Computed values

Q: What does DFT (PBEsol) give for the band of the Si-C stretch of CH3 bonded to Si (mixed with the wag of SiH2 bonded to C and Si; one mode per cell) at the reacting site after the step SiH3CH3(g) → SiH2CH3* + H* (at an adatom and the nearest rest atom (bare Si and bare Si)) on clean Si(111)-2×2 with adatoms (in-plane cell area of 1.5 nm²) (remark: not checked against measurements; the product may have lower forms)?
A: The IR intensity per cell with the field normal to the surface is 8.1 km/mol.

Task: estimate the scalar-relativistic r²SCAN result for an isolated Y⁰–Tc⁰ atom pair (lowest electronic state found, unrestricted calculation).
Answer: ⟨S²⟩(R = 0.7 Å) 0.00, ⟨S²⟩(R = 0.8 Å) 0.00, ⟨S²⟩(R = 0.9 Å) 0.00, ⟨S²⟩(R = 1 Å) 0.00, ⟨S²⟩(R = 1.1 Å) 0.00 and ⟨S²⟩(R = 1.2 Å) 0.00

Task: estimate the r²SCAN+rVV10 result for a free-standing (111) film of 5 cation layers cut from polar orthorhombic (Pca21) HfO2 (polar axis c, with 3 H2O taken up on each face and 1 × (H⁺ taken off on the positive face and H⁺ added on the negative face) per 45 Å² cell) (remark: not checked against measurements).
Answer: mean metal–OH distance for OH bonded to 2 metal atoms at the positive polar face 2.14 angstrom, ⟨q_Bader⟩ for OH coordinated by 2 cations on the positive polar face -0.69 e, mean metal–H2O distance for H2O bonded to 1 metal atom at the positive polar face 2.26 angstrom and mean Bader charge on H2O bonded to 1 cation at the positive polar face 0.00 e

Task: estimate the PBEsol ΔSCF on r²SCAN+rVV10 geometries result for a C atom (in C6H17N2OZr; bonded to 3 H and C; one of 2 alike) of the adsorbed product of the step O-Zr(NEtMe)3* + H2O → O-Zr(NEtMe)2(OH)* + HNEtMe (earlier: Zr(NEtMe)4 binds at O-H and loses NEtMe as HNEtMe) on α-cristobalite SiO2(101) with 4.9 single silanols per nm² (coverage 0.61 per nm²) (remark: its lab check passed, but had no case like this; the product may have lower forms).
Answer: C 1s XPS binding energy referred to the vacuum level of the surface before adsorption and calibrated to a single measured peak 289.72 eV

Q: What does scalar-relativistic CCSD(T) give for an isolated pair of neutral Rb and Re atoms (lowest electronic state found, relative to the separate atoms) (remark: not checked against measurements; lacks spin-orbit coupling, which matters here)?
A: The V(r = 1.1 Å) is 146.8 eV, the V(r = 1.2 Å) is 95.36 eV, the V(r = 1.3 Å) is 62.93 eV, the V(r = 1.4 Å) is 42.09 eV, the V(r = 1.5 Å) is 28.25 eV and the V(r = 1.6 Å) is 18.90 eV.

Task: estimate the HSE06 hybrid DFT result for cation-codoped polar orthorhombic Hf0.5Zr0.5O2 containing Ga (3.12% of cation sites) and Ta (3.12% of cation sites) (zero stress, single Hf15Zr15GaTaO64 SQS, single domain, axis 1 ∥ long axis, axis 3 ∥ P (fluorite reference)) (remark: not checked against measurements).
Answer: e33 piezoelectric coefficient -1.47 C m⁻², e31 piezoelectric coefficient -2.38 C m⁻², e32 piezoelectric coefficient -1.71 C m⁻², e15 piezoelectric coefficient -0.40 C m⁻² and e24 piezoelectric coefficient 0.62 C m⁻²

Q: What does RPBE + dilute-defect thermodynamics give for Al3V [I4/mmm] (D0_22 structure, 0.2 at.% excess Al) (remark: the same calculation in r2SCAN missed its lab check on diffusion in compounds; a lower path may exist; uses lower magnetic states in which it wasn't relaxed)?
A: The effective Ea of diffusion by the divacancy mechanism at 300 °C, c direction, sum of formation and migration energies is 4.42 eV.

Q: What does r²SCAN ΔSCF on r²SCAN+rVV10 geometries give for an O atom (bonded to Mo, and to Ir of the surface) of intact adsorbed MoO2Cl2 on Ir(111) surface with a 1/4 ML (2×2) oxygen overlayer in fcc hollow sites (adsorbed at an areal density of 0.98/nm²) (remark: not checked against measurements; a bond of the surface opens)?
A: The O 1s core-level shift (CLS) from O bound to Mo in gas-phase MoO2Cl2 after conversion to the vacuum scale by adding the adsorbate-free surface's work function is -2.91 eV, the O 1s initial-state shift vs. Mo-bound O in MoO2Cl2(g), adsorbate-free surface work function added is 0.05 eV and the O 1s BE shift due to final-state effects, referenced to O bound to Mo in MoO2Cl2 vapor (WF of the adsorbate-free surface added to the BE) is -2.96 eV.